bare ruthenium(0001), reaction HfCpCl3 → C5H4Cl3Hf* + H* (by C-H scission; HfCpCl3 = trichloro(cyclopentadienyl)hafnium) at a full inhibitor layer of bis(dimethylamino)dimethylsilane (bound by SiMe2(NMe2)2 → SiC6H17N2* + ½ H2; 1.9 per nm²), 1.57 nm² cell | r2SCAN+rVV10 (remark: the inhibitors move aside, over an unknown barrier) | transition-state C–H distance (reacting atoms) 1.49 Å | transition-state H–Ru distance (reacting atoms) 1.68 Å | transition-state C–Ru distance (reacting atoms) 2.10 Å
single W adatom on hydroxylated α-Al2O3(0001), with 15.3 bridging OH per nm², unreacted with the surface | HSE06+D3(BJ)//r2SCAN+rVV10 (remark: the same calculation in r2SCAN+rVV10 missed its lab check) | binding energy relative to the free atom (positive = bound) 1.10 eV